DFT results

MACE-MPA-0 (machine-learned potential) run on Fe3Mn6GeSi2 (P-3m1), -1.5% biaxial strain in the (0001) plane finished: energy relative to the unstrained cell = 5.134 meV/atom, mean in-plane stress, positive in tension = -4.938 GPa
PBE run on ordered Ge0.8Si0.2 (Imma, orthorhombic), -3% equibiaxial strain in (010) finished: energy relative to the unstrained cell = 21.16 meV/atom, mean in-plane stress, positive in tension = -4.979 GPa
r2SCAN+D3(BJ) run on alpha-zirconium nitride bromide, +1.6% equibiaxial strain in (001), other strain components zero finished: energy relative to the unstrained cell = 6.884 meV/atom, mean in-plane stress, positive in tension = 3.260 GPa
PBE run on β-quartz silica, +1% equibiaxial strain in (0001) finished: energy relative to the unstrained cell = 1.212 meV/atom, mean in-plane stress, positive in tension = 1.464 GPa
LDA run on ordered Sn0.25Si0.75C (P-43m, cubic), uniaxial [111] strain of +0.5% finished: energy relative to the unstrained cell = 0.409 meV/atom, uniaxial stress, positive in tension = 2.334 GPa
rigid-ion Morse (force field) run on wurtzite magnesium oxide (P6_3mc, hexagonal), +1% equibiaxial strain in (10-10) finished: energy relative to the unstrained cell = 0.790 meV/atom, mean in-plane stress, positive in tension = 1.075 GPa
SevenNet-0 (machine-learned potential) run on MoTe4Br, nanosheet, +1% in-plane uniaxial strain perpendicular to the shortest lattice vector finished: energy relative to the unstrained cell = 0.119 meV/atom, uniaxial stress, positive in tension = 0.088 N/m
SevenNet-0 (machine-learned potential) run on magnesium silicon nitride (MgSiN2) (R3m, rhombohedral), +3% equibiaxial strain in (0001) finished: energy relative to the unstrained cell = 20.25 meV/atom, mean in-plane stress, positive in tension = 9.350 GPa
PBEsol run on wurtzite indium nitride (P6_3mc, hexagonal), sheared by +1.2% between the [0001] and [1-100] axes finished: energy relative to the unstrained cell = 0.321 meV/atom, shear stress = 0.568 GPa
PET-OMat-S (machine-learned potential) run on Fe6Ga2C (P4/mmm, tetragonal), -3.6% equibiaxial strain in (100), other strain components zero finished: energy relative to the unstrained cell = 35.74 meV/atom, mean in-plane stress, positive in tension = -12.57 GPa
MACE-MPA-0 (machine-learned potential) run on CoNi2Si6 (Immm, orthorhombic), [100] axis strained by +3%, remaining dimensions unchanged finished: energy relative to the unstrained cell = 9.292 meV/atom, uniaxial stress, positive in tension = 7.124 GPa
PBE+D4 run on InGaSeTe (R3m), +0.5% biaxial strain in the (0001) plane finished: energy relative to the unstrained cell = 0.333 meV/atom, mean in-plane stress, positive in tension = 0.385 GPa